At the HSE06 on r²SCAN geometries level, a Zn atom (bonded to 5 O; 2.45 Å from the defect) at interstitial H (charge -1; as a hydroxyl; nearest metals Zn at 2.4 Å, Zn at 2.5 Å, Zn at 2.5 Å, Zn at 2.5 Å and In at 3.1 Å) in a-InZnO (In:Zn = 1:2) (remark: such values missed their lab check; a learned potential made the glass; it may ionize in a larger cell; metals trap two of the electrons, and in HSE06 such forms are almost never as stable as charge +1; includes a lasting rearrangement of the glass) shows a QCC C_Q for Zn-67 of 17.6 MHz.

According to LAK on r²SCAN geometries, a Zn atom (bonded to 4 O; 2.41 Å from the defect) at interstitial H (charge -1; as a hydroxyl; nearest metals Zn at 2.4 Å, Zn at 2.4 Å, Zn at 2.5 Å, Zn at 2.6 Å and Zn at 2.6 Å) in a-InZnO (In:Zn = 1:5) (remark: such values missed their lab check; a learned potential made the glass; it may ionize in a larger cell; metals trap two of the electrons, and in HSE06 such forms are almost never as stable as charge +1; includes a lasting rearrangement of the glass) has a QCC C_Q for Zn-67 of -25.5 MHz.